We ran r²SCAN molecular dynamics on one impact of a neutral 75 eV Ar atom on monoclinic HfO₂(-111) after fluorination to a coverage of 18.3 F/nm² (θin = 0°, aimed 0.1 Å from the topmost atom, here F, along a line 0.08 Å from F 1.8 Å above the top and 0.69 Å from Hf in the top level, surface at 0 K, depth below the host's top atom, negative if above) (remark: one trajectory, not a mean) and found that its kinetic energy of the slab (at 56.8 fs) is 26.91 eV, its kinetic energy of the slab (at 98.3 fs) is 16.15 eV, its kinetic energy of the slab (at 139.5 fs) is 14.57 eV, its kinetic energy of the slab (at 181.9 fs) is 14.69 eV, its kinetic energy of the slab (at 224.3 fs) is 12.66 eV and its kinetic energy of the slab (at 474.4 fs) is 10.08 eV.
We ran r2SCAN on an In atom (bonded to 5 O and 1 H; to 6 O without the defect; 1.86 Å from the defect) at an O vacancy holding one H (charge -1; as H on metal; the missing O was bonded to 1 In and 2 Ga; nearest metals Ga at 1.3 Å, Ga at 1.8 Å, In at 2.4 Å, Ga at 3.1 Å and Ga at 3.6 Å) in amorphous In-Ga-O with In:Ga = 1:5 (remark: such values missed their lab check, which had only other elements; a learned potential made the glass; the structure isn't a minimum in HSE06; it may ionize in a larger cell; metals trap two of the electrons, and in HSE06 such forms are almost never as stable as charge +1; the sign means little, as η is near 1) and found that its quadrupole coupling C_Q of ¹¹⁵In is -210 MHz and its field-gradient asymmetry η is 0.93.
We ran r²SCAN with semicore states on an O atom (bonded to 2 In and 2 Zn at 1.92 to 2.33 Å) in amorphous In-Zn oxide (In:Zn = 1:2) (defect-free, quenched sample 5) (remark: such values missed their lab check; a learned potential made the glass) and found that its quadrupole coupling C_Q of ¹⁷O is -2.69 MHz.
When the reaction Si-C + HCl → Si-Cl + H-C of one molecule with one Si-C bond in H-free a-SiO_xC_y with 9 at.% C (cell composition Si₄₂C₁₀O₆₄) (for one 1.88 Å bond taken because it yields a low product, the attacked Si being bonded to 3 O and 1 C and the leaving C to 4 Si, with angles of 108°, 110° and 128° to that bond) is calculated with transition-state theory on r²SCAN+rVV10 (remark: not checked against measurements; the glass is a bond-switching model; other bonds change too; the highest of 2 saddles; no tunnelling or back reaction), the log10 of the prefactor in s⁻¹ (including the zero-point term, 900 °C) is 11.6.
When Hf at the Mo(001)/TiN(001) coincidence interface (A = 0.79 nm² per solute, coincidence lattice of 8:9 surface meshes, azimuthal rotation 45°, TiN strained by -0.7% and -0.7%) is calculated with r2SCAN (remark: not checked against measurements; an idealized interface, with no sites tried inside the TiN), the free-surface segregation energy from a substitutional site in bulk Mo (negative if bound) (solute on the Mo fracture surface) is -0.88 eV.
When Sc/P co-substituted anatase TiO₂ with 1 Sc and 1 P on the Ti sublattice per 16 f.u. (stress-free, lowest-energy arrangement identified) is calculated with PBEsol (remark: the same calculation in r2SCAN+rVV10 missed its lab check; these methods wrongly put other TiO2 phases below rutile), the energy relative to the rutile phase is -59.8 meV per formula unit.
We ran r²SCAN ΔSCF on HSE06 geometries on an N atom (bonded to 3 Si at 1.69 to 1.75 Å; 2.9 Å from the defect's centre; 3.6 Å into the amorphous Si2N2O from the interface) at an N vacancy (charge +1; 4.6 Å into the amorphous Si2N2O from the interface) in a stack of Si₂N₂O/Si(001) (remark: atoms' shifts narrowly missed their lab check; one small model of the interface) and found that its core-level N 1s binding-energy shift (relative to the same atom without the defect) is 0.94 eV.
When C_{Al} in alpha-AlF₃ is calculated with r²SCAN with HSE06 band edges (remark: a charge may not be stable; this method missed its lab check), the lowest stable charge is -4 e.